Calculated properties

Task: estimate the PBE+U linear response result for FeMoCl₆ (Cc, #9) (transition: Curie).
Answer: Weiss temperature from linear-response exchange parameters -254 K, magnon bandwidth from linear-response theory 51 meV and Dsw (linear response) 177 meV Å²

Q: What does HSE06 give for Na₃V₂Te₂O₁₂ (P1, #1)?
A: The calculated minimum direct band gap is 2.04 eV.

Task: estimate the PBE result for Ba₂CuGaS₄ (Fddd, #70).
Answer: total magnetic moment per atom 0.00 μ_B/atom

Q: What does r²SCAN give for Cr₂IrN (P6₃/mmc, #194)?
A: The enthalpy of formation is -0.48 eV atom⁻¹.

Q: What does r2SCAN+U+rVV10 give for Tl₃CoCl₅ (P222₁, #17)?
A: The largest local moment is 2.57 μ_B, the μ0M is 0.00 T and the ferromagnetic stabilization energy relative to the lowest competing magnetic order is -13 meV per magnetic atom.

When NaIO4 (I41/a) is measured, the formation enthalpy is -429.3 kJ/mol (298.15 K).
Task: estimate the r²SCAN result for NaIO4 (P21212).
Answer: enthalpy of formation -0.57 eV atom⁻¹

Task: estimate the r2SCAN+rVV10 result for Rb2AgInCl6 double perovskite (Fm-3m).
Answer: enthalpy of formation -1.69 eV atom⁻¹

Q: What does HSE06 give for Ga₂SnS₄ (P3m1, #156)?
A: The calculated bandgap energy is 1.47 eV.

As measured, TlReO4 (phase not stated) has a density of 6.89 g/cm³.
Task: estimate the r²SCAN result for thallium perrhenate (TlReO₄) (I4₁/amd, #141).
Answer: mass density 6.02 g/cc, ΔE vs. competing phases 32 meV atom⁻¹ and atomisation energy per atom 5.08 eV atom⁻¹

Task: estimate the r2SCAN+U, with Eu²⁺ and U = 5 eV result for EuMg2Bi2 (P-3m1) (U: 5, valence: 2).
Answer: band gap calculated using r²SCAN+U with explicit 4f electrons 0.69 eV

Q: What does r2SCAN+rVV10 give for BaSrPb (Pnma)?
A: The mass density is 5.76 g/cc and the atomisation energy per atom is 3.18 eV atom⁻¹.

Task: estimate the r2SCAN+rVV10 result for BiCd₃I₃ (R3m, #160).
Answer: atomic volume 38.8 Å^3/atom